DFT results

Crystal & Case & Functional & Remark & Result \\
\hline
reaction NbH3Cp2* → NbH2Cp2* + H* on Si-terminated NbSi2(10-12) precovered with 4.9 I per nm² & supercell area of 2.05 nm² & optB88-vdW//rev-vdW-DF2 & the same calculation in rev-vdW-DF2 missed its lab check on clean surfaces' barriers; the surface itself rearranges & activation barrier from the adsorbed reactant 0.70 eV \\
isolated Si adatom on Mo(211) & - & transition-state theory on RPBE with r²SCAN+rVV10's prefactor & the same calculation in r2SCAN+rVV10 missed its lab check on barriers & rate per path of hopping in the easiest direction (25 °C) 4000 s⁻¹; rate per path of hopping in the easiest direction (100 °C) 270000 s⁻¹; rate per path of hopping in the easiest direction (250 °C) 3.2e+07 s⁻¹; rate per path of hopping in the easiest direction (400 °C) 4.5e+08 s⁻¹ \\
one boron atom introduced into the amorphous TiN structure & in one cell, at the most stable site, with nearby atoms N 1.49, Ti 2.14, Ti 2.23, Ti 2.33, Ti 2.38, Ti 2.56, Ti 2.73 Å away, without zero-point energy & PBEsol on rescaled r²SCAN geometries & not checked against measurements; the glass itself settled at a site, which makes this unsure; a most stable site has a host atom moved to another place, and a lower one may have been missed; a learned potential made the glass & solution energy at the most stable site (per atom, from α-rhombohedral B) -0.12 eV \\
H-terminated Si(100)-(2×1) (one H per dimer atom) & O atom (in C6H14O3V; bonded to V) of the adsorbed product of the step Si-H* + VO(OiPr)3 → Si-VO(OiPr)2* + iPrOH, θ = 0.85 nm⁻² & r²SCAN on r²SCAN+rVV10 geometries & the product may have lower forms & Bader charge of O (ground state) -0.81 e \\